Formula; Space group; System; Functional; Remark; Result
Ge(100)-(2×1), with one H on each dimer atom; -; etch step (*Ge)2(*GeH)GeF + H2O(g) → (*Ge)(*GeH)GeF(OH) + *GeH (H2O breaking the Ge-Ge back bond), 1.28 nm² cell; r2SCAN+rVV10; -; "vibrational zero-point correction to ΔE‡ with respect to the pre-reaction adsorption complex -0.12 eV; zero-point correction to the barrier measured from the separated reactants -0.07 eV; zero-point energy term in the adsorption energy of the pre-reaction complex 0.06 eV; ΔZPE of reaction, from isolated reactants to product -0.01 eV"
pristine Ru(0001); -; Ru atom (bonded to 10 C) of intact adsorbed Ru(EtCp)2, surface concentration Γ = 0.99 nm⁻²; PBEsol ΔSCF on r2SCAN+rVV10 geometries; "its lab check passed, but had no case like this; at best metastable, as a reacted form is lower; a charge-transfer final state, so the main line may lie higher; less sure for a transition metal in a compound"; "Ru 3d5/2 XPS peak position on a Fermi-referenced binding-energy scale calibrated with one measured line 280.25 eV; Ru 3d5/2 binding energy shift relative to the substrate peak 0.26 eV"
gaseous GeMe; -; name: methylgermanium; ωB97M-V without VV10//ωB97X-D3(BJ); -; molecular dipole moment 0.69 D
wurtzite Al0.67Sc0.33N alloyed with In at 2.08% of the cation sites; -; fully relaxed, single Al31Sc16InN48 SQS; HSE06; not checked against measurements; "lattice parameter a 3.270 Å; lattice constant c 5.014 Å"
tetragonal (P42/nmc) HfO2 with Ce on 12.5% of the cation sites, with the dopants clustered on neighbouring sites; -; stress-free, Hf28Ce4O64 cell; PBEsol; "not checked against measurements; the tetragonal cell is distorted, and is tetragonal only on average; the cell is held, and may deform if free"; average high-frequency dielectric constant ε∞ 5.51
MoSi2; I4/mmm; interstitial Ge; RPBE on r2SCAN geometries; "not checked against measurements; may not be converged with the cell's size; a lower, disordered structure isn't counted; it pushes an atom of Si off its site"; Ge defect formation energy (reference: elemental bulk Ge) 5.79 eV
ε-dititanium nitride; -; r²SCAN geometry; r2SCAN + Boltzmann transport with a constant relaxation time; "this method missed its lab check on Hall coefficients for a constant mean free path; so anisotropic that a polycrystal's value can lie far from the mean"; "ordinary low-field Hall coefficient RH for B ∥ a at 295 K (negative for electrons) -2.85 ×10⁻¹⁰ m³/C; low-field ordinary RH (295 K, H ∥ c) 14.2 ×10⁻¹⁰ m³/C; directionally averaged low-field Hall coefficient R0 at T = 295 K 2.84 ×10⁻¹⁰ m³/C"
m-hafnium oxide; -; Nb-H pair (Nb_{Hf}–H_{i}), charge +1, C1 symmetry, local vibrational mode: the 2nd highest of 2, a bend or wag of H across its bond to O; r2SCAN; -; harmonic wavenumber shift Δν for ¹⁸O-for-¹⁶O substitution at one oxygen atom 0.98 Å from the defect's hydrogen -2.5 cm^-1